First-principles data

Formula; Case; Functional; Remark; Result
rock-salt AlN doped with 12.5 at.% Sc (cation basis); stress-free, one quasi-random Al42Sc6N48 cell; r2SCAN+rVV10; -; "mean Bader charge of Al 2.54 e; mean Bader charge of Sc 1.90 e; mean Bader charge of N -2.46 e"
wurtzite AlN with 33.3% Mg and 16.7% V on the cation sublattice; stress-free, one quasi-random Al24Mg16V8N48 cell; r2SCAN+rVV10; -; "mean Bader charge of Al 2.49 e; mean Bader charge of V 1.99 e; mean Bader charge of Mg 1.70 e; mean Bader charge of N -2.14 e"
wurtzite AlN with Zn on 16.7% of the cation sites and Ti on 16.7% of the cation sites; (0001) film at -1% biaxial strain, one quasi-random Al32Zn8Ti8N48 cell; r2SCAN+rVV10; -; "mean Bader charge of Al 2.50 e; mean Bader charge of Zn 1.11 e; mean Bader charge of Ti 2.03 e; mean Bader charge of N -2.19 e"
aluminum–scandium co-doped tetragonal Hf0.5Zr0.5O2 (P42/nmc), on 3.12% and 3.12% of cation sites respectively, with 1.56% of O sites vacant as compensation; stress-free, one quasi-random Hf15Zr15AlScO63 cell; r2SCAN+rVV10; the tetragonal cell is distorted, and is tetragonal only on average; "mean Bader charge of Al 2.59 e; mean Bader charge of Hf 2.73 e; mean Bader charge of Zr 2.69 e; mean Bader charge of Sc 2.13 e; mean Bader charge of O -1.37 e"
layered hexagonal AlN constrained to remain unbuckled with B/(total cations) = 8.33% and the dopants filling entire cation rows along the c direction; stress-free, Al44B4N48 cell; r2SCAN+rVV10; -; "mean Bader charge of Al 2.53 e; mean Bader charge of B 2.16 e; mean Bader charge of N -2.50 e"
zinc blende AlN with Mg on 16.7% of the cation sites and Si on 16.7% of the cation sites; stress-free, one quasi-random Al32Mg8Si8N48 cell; r2SCAN+rVV10; -; "mean Bader charge of Al 2.49 e; mean Bader charge of Si 3.14 e; mean Bader charge of Mg 1.69 e; mean Bader charge of N -2.46 e"
sphalerite-type Al0.75Sc0.25N with Hf occupying 18.8% of the cation sublattice and compensating vacancies occupying 6.25% of it; stress-free, one quasi-random Al24Sc12Hf9N48 cell; r2SCAN+rVV10; -; "mean Bader charge of Al 2.48 e; mean Bader charge of Sc 1.89 e; mean Bader charge of Hf 2.29 e; mean Bader charge of N -2.14 e"
orthorhombic antipolar ZrO2 (space group No. 61, Pbca) containing aluminum on 6.25% of its cation sites and charge-balancing oxygen vacancies on 1.56% of its O sites; clamped to the polar phase's (001) plane at +3% biaxial strain, in its own lowest orientation, one quasi-random Zr30Al2O63 cell; r2SCAN+rVV10; -; "mean Bader charge of Al 2.58 e; mean Bader charge of Zr 2.68 e; mean Bader charge of O -1.36 e"